Formula, Symmetry, System, Functional, Remark, Result, observed
Rb2VF4, I4/mmm, -, r2SCAN+D3(BJ), -, largest local spin magnetic moment μ_spin 2.404 Bohr magnetons, -
BaMnSn, P4/nmm, -, r2SCAN+rVV10, -, largest local spin magnetic moment μ_spin 4.201 Bohr magnetons, -
PbMnF6, R-3m, -, RS-DDH, -, largest local spin magnetic moment μ_spin 2.867 Bohr magnetons, -
SrMn2NAs, Cmcm, on the lattice of CaMn2NAs, optB88-vdW, -, largest local spin magnetic moment μ_spin 1.973 Bohr magnetons, -
LaOsH6, R-3m, -, hybrid DFT (HSE06), doubtful: the result may have an error that comes from the set-up or the analysis, largest local spin magnetic moment μ_spin 0.452 Bohr magnetons, -
Ti2Cu3Ga, P4/mmm, -, DFT-LDA, -, largest local spin magnetic moment μ_spin 0.000 Bohr magnetons, -
copper metasilicate, Pmma, +1.5% uniaxial strain along [010], r2SCAN+D3(BJ), not the ground state, largest local spin magnetic moment μ_spin 0.723 Bohr magnetons; strain energy 2.815 meV/atom; uniaxial stress (tension positive) 5.348 GPa, -
RuAg3, P-6m2, -, hybrid DFT (HSE06), doubtful, largest local spin magnetic moment μ_spin 1.450 Bohr magnetons, -
LaFeF6, Fm-3m, +0.8% biaxial strain in the (110) plane, DFT (r2SCAN), -, largest local spin magnetic moment μ_spin 4.199 Bohr magnetons; strain energy 0.914 meV/atom; average of the two in-plane principal stresses (tension taken as positive) 0.931 GPa, -
nickel(II) oxide, R-3m, -, LDA (VWN), -, largest local spin magnetic moment μ_spin 1.184 Bohr magnetons, "ordered moment = 2 μB (rhombohedral, for Ni, neutron diffraction)"
BaMnSO, P21/m, -, hybrid DFT (HSE06), -, largest local spin magnetic moment μ_spin 4.049 Bohr magnetons, -
CsNaMoCl6, P312, "+2.4% biaxial strain in the (0001) plane, other dimensions held", r2SCAN+rVV10, -, largest local spin magnetic moment μ_spin 1.526 Bohr magnetons, -